Calculated properties

orthorhombic Zr4PdCu3 (No. 25) by r2SCAN -> formation energy per atom -0.26 eV atom⁻¹
monoclinic LiBaPb11 (No. 12) by r2SCAN+rVV10 -> elongation of the equilibrium crystal shape 1.09, flatness of the Wulff polyhedron 1.011, Wulff area ratio A_{hkl}/A_total for the dominant form 16 %, ⟨γ⟩_Wulff 0.48 J/m^2, formation energy ΔE_f for a 5 nm crystallite -0.052 eV atom⁻¹, sphericity Ψ of the equilibrium particle shape 0.96
triclinic Ga7AlO12 (No. 2) by G0W0@r2SCAN -> computed G0W0 band gap 5.24 eV
hexagonal SrAg5 (No. 191) by r2SCAN -> D_calc 8.02 g/cm³, formation energy with respect to competing phases -23 meV/atom, cohesive energy E_c 2.86 eV atom⁻¹, D(E_F) 0.38 per eV per atom; vs lab value: density = 8.16 g/cm³ (hexagonal)
B2 LaAg(211) surface by r2SCAN -> γ_surf 0.89 J/m^2
orthorhombic WPt2 (No. 71) by r2SCAN, quasi-harmonic to first order -> r2SCAN-calculated average linear thermal expansivity at T = 300 K 7.9 ppm/K, linear thermal expansivity α averaged from 300 K to 1000 K using the r2SCAN meta-GGA 8.1 ppm/K, r2SCAN-calculated mean Grüneisen constant at 300 K 2.75, (∂P/∂T)_V at 300 K (r2SCAN) 7.33 MPa/K
monoclinic BaSiO3 (barium metasilicate) (No. 14) by HSE06 -> computed electronic band gap 6.57 eV
cubic RuSi26C27(311) surface (No. 216) by r2SCAN (remark: perhaps lowered by a distortion) -> γ_surf 3.88 J/m^2
brownmillerite-type C2A by r2SCAN+rVV10 -> formation energy per atom -3.38 eV atom⁻¹; vs lab value: Ca2Al2O5 (phase not stated): formation enthalpy = -707 kcal/mol (298 K)
monoclinic Na2GeS3 (No. 14) by r2SCAN+rVV10 -> mean atomic volume 22.8 A^3/atom
orthorhombic NbPdGe (No. 62) by r2SCAN -> elongation of the equilibrium crystal shape 1.04, flatness of the Wulff polyhedron 1.03, Wulff area ratio A_{hkl}/A_total for the dominant form 38.2 %, ⟨γ⟩_Wulff 1.75 J/m^2, formation energy ΔE_f for a 5 nm crystallite -0.300 eV atom⁻¹, sphericity Ψ of the equilibrium particle shape 0.94
monoclinic RbCuTe2(21-2) surface (No. 14) by r2SCAN+rVV10 -> γ_surf 0.29 J/m^2
tetragonal CeRh2GeSi(001) surface (No. 107) by RPBE -> RPBE adsorption energy of O -1.74 eV, RPBE adsorption energy of N -1.36 eV, difference in energy of adsorption (N minus O) at the GGA-RPBE level 0.38 eV
tetragonal SrMg8Hg3Zn4S16 (No. 119) by r2SCANh -> magnetic moment per atom 0.00 μB per atom
orthorhombic LaMgNi2 (No. 51) by r2SCAN -> D_calc 6.00 g/cm³, formation energy with respect to competing phases 23 meV/atom, cohesive energy E_c 3.95 eV atom⁻¹, D(E_F) 0.73 per eV per atom
monoclinic Ba2Rh2In(20-1) surface (No. 15) by r2SCAN+rVV10 -> WF 2.77 eV